| Compound | Symmetry | Case | Theory | Remark | Lowest value of q among the stable charge states [e] |
|---|---|---|---|---|---|
| HZO | Cmmm | W atom occupying a Zr lattice site | r2SCAN with HSE06 band edges | a charge may not be stable; the carriers may be the host's own; a further charge may be stable | -3 |
| cubic Zn4SeS3 | P-43m | N atom occupying a S lattice site, alloy with ordered site occupancies | HSE06 | not checked against measurements | -1 |